First-principles data

[DFT-PBEsol] Zr2MgIn (Cmmm, No. 65): lowest optical phonon at the zone centre (negative if imaginary) = 92.37 cm⁻¹, electron-phonon coupling constant λ = 0.299, electrons' mean free path at 300 K = 7.183 nm
[DFT (r2SCAN)] Nb4TaMo3 (P4/mmm, No. 123): density of states within about 0.2 eV of the Fermi level = 0.831 states/eV per atom
[TPSS] K2CuIrH6 (P-3m1): calculated band gap = 2.0 eV
[hybrid DFT (HSE06)] NbMo2VSi4 (Pmm2): density of states within about 0.2 eV of the Fermi level = 0.398 states/eV per atom
[DFT-PBEsol] SnSi7 (P3m1, No. 156), -2.4% [1-100] uniaxial strain: density of states within about 0.2 eV of the Fermi level = 0.098 states/eV per atom, energy relative to the unstrained cell = 3.864 meV/atom, uniaxial stress, positive in tension = -2.610 GPa
[DFT (LDA)] MgB2GeO6 (R-3): lowest optical phonon at the zone centre (negative if imaginary) = 266.6 cm⁻¹
[r2SCAN+D3(BJ)] alpha-O (C2/m), at 1.5 GPa (remark: without LO-TO splitting): highest zone-center phonon = 1643 cm⁻¹
[MS2] AgInSe2O8 (C2/m, No. 12) (remark: doubtful: it includes the strain energy of another functional's geometry): formation energy = -0.9 eV per atom
[PET-OMat-S (machine-learned potential)] CoInSi (P21/m, No. 11), under biaxial strain of +3% in the (010) plane, other dimensions fixed: energy relative to the unstrained cell = 21.60 meV/atom, mean in-plane stress, positive in tension = 6.645 GPa
[DFT-PBEsol] Mg2Cd2Se3S (P1, No. 1) (remark: doubtful): mean electronic relative permittivity = 6.475, long-wavelength refractive index (mean over directions) = 2.545
[DFT (LDA)] Zn5S4Te (P3m1, No. 156), -3% [1-100] uniaxial strain (remark: doubtful: the gap is so narrow that the bands may be crossed or inverted): calculated smallest direct gap = 0.050 eV
[optB88-vdW] W2Nb2Ge3Si5 (P4mm, No. 99): volume = 15 Å³ per atom
[DFT (LDA)] WRu (Pm-3m, No. 221): density of states within about 0.2 eV of the Fermi level = 2.085 states/eV per atom, mean Fermi velocity = 3.322 10⁵ m/s, largest spin moment on one atom = 0.003 μB
[DFT-PBEsol] BSiSbN4 (R3, No. 146): calculated smallest direct gap = 2.681 eV
[DFT (r2SCAN)] CdSnBr6 (R-3): calculated band gap = 1.4 eV
[WC] Zr4Ge2CN (P-3m1, No. 164): density of states within about 0.2 eV of the Fermi level = 0.389 states/eV per atom
[DFT-PBEsol] Mn2FeMoO6 (R3) (remark: doubtful): volume = 10 Å³ per atom
[DFT (r2SCAN)] CdZn2SSe2 (Cm, No. 8): lowest optical phonon at the zone centre (negative if imaginary) = 53.02 cm⁻¹, mean electronic relative permittivity = 6.161, long-wavelength refractive index (mean over directions) = 2.482
[DFT (r2SCAN)] rhombohedral potassium niobate (R3m, No. 160), +4.5% [11-20] uniaxial strain: energy relative to the unstrained cell = 10.55 meV/atom, uniaxial stress, positive in tension = 6.402 GPa
[hybrid DFT (HSE06)] CdZn3Hg2S5Se (Cm, No. 8), ε_biax = +2.4% in the (001) plane: lowest optical phonon at the zone centre (negative if imaginary) = 22.44 cm⁻¹
[WC] stannite-type silver zinc tin sulfide, ε_biax = +1% in the (001) plane (remark: without LO-TO splitting): highest zone-center phonon = 327 cm⁻¹
[DFT-PBEsol] Mg4SnGe3N8 (P1, No. 1): electron effective mass = 0.22 electron masses
[PET-MAD-S 1.6 (machine-learned potential)] InGaAl4N6 (P3m1, No. 156): lowest optical phonon at the zone centre (negative if imaginary) = 71.21 cm⁻¹, mean lattice thermal conductivity at 300 K = 92.01 W/(m K), lattice thermal conductivity across the c axis at 300 K = 118.6 W/(m K), lattice thermal conductivity along the c axis at 300 K = 38.76 W/(m K), mean lattice thermal conductivity at 300 K with a single isotope of each element = 94.27 W/(m K)
[DFT (r2SCAN)] Ag2HgSiS3Se (Cm, No. 8): hole mass (harmonic mean over directions) = 0.969 m_e
[DFT (LDA)] silver indium telluride (AgInTe2) (R-3m, No. 166): mean Fermi velocity = 6.879 10⁵ m/s
[DFT (r2SCAN)] LaTeO3F (P-1, No. 2): lowest optical phonon at the zone centre (negative if imaginary) = 38.18 cm⁻¹, mean electronic relative permittivity = 3.072, long-wavelength refractive index (mean over directions) = 1.753
[DFT (LDA)] lithium stannate (Li2SnO3) (C2/c, No. 15): volume = 12 Å³ per atom
[MACE-MPA-0 (machine-learned potential)] Ti3Mn2Fe (P4/mmm): lowest optical phonon at the zone centre (negative if imaginary) = 114.7 cm⁻¹
[DFT (r2SCAN)] aluminum nitride (AlN) (F-43m, No. 216): mean lattice thermal conductivity at 300 K = 302.4 W/(m K), mean lattice thermal conductivity at 300 K with a single isotope of each element = 302.9 W/(m K); vs experimental value: AlN (P63mc): thermal conductivity = 260 W/(m K) (ceramic, >99.8% purity)
[TASK] Mg2AgAlTe4 (I-42m, No. 121): electron effective mass = 0.23 electron masses
[PBEsol+SOC] LaW2Si2C (P4/mmm): density of states within about 0.2 eV of the Fermi level = 0.427 states/eV per atom
[MACE-MPA-0+D3(BJ) (machine-learned potential)] SnPtS3Se (Cm, No. 8): formation energy = -0.5 eV per atom